Calculated properties

## Br7Cl24I12NaSb4 in P1, No. 1
rev-vdW-DF2 results
net spin moment: 0.00 μ_B/atom

## Au7InNi in Cm, No. 8, (001) slab, slab: large
r2SCAN meta-GGA results
r2SCAN-calculated hydrogen adsorption energy ΔE_H: 0.15 eV
r2SCAN-calculated oxygen adsorption energy ΔE_O: 1.64 eV
difference in adsorption energies (H minus O) at the r²SCAN level: -1.48 eV

## N5Nb4 in I4/m, No. 87, (001) slab
the study of adsorption in HSE06 (starting from r²SCAN's structures) results
DFT-HSE06 adsorption energy of atomic hydrogen: -0.13 eV

## CdMgO14Ta3Tl3 in R-3m, No. 166
r²SCAN+rVV10 results
bulk modulus B: 150 GPa

## C26Lu6Zr21 in I4mm, No. 107
r2SCAN meta-GGA results
maximum local moment m_max: 0.02 μ_B
spontaneous magnetization: 0.01 T
spin polarization ratio at the Fermi energy (absolute value): 10 %

## Co3Mn2Ni in Cmmm, No. 65
r2SCAN meta-GGA results
formation energy: -0.06 eV atom⁻¹

## Si3TeTi5 in P2_1/c, No. 14
r2SCAN meta-GGA results
cell volume per atom: 16.3 Å3/atom

## Ca2NaO4Y in I-42m, No. 121
r2SCAN meta-GGA results
net spin moment: 0.00 μ_B/atom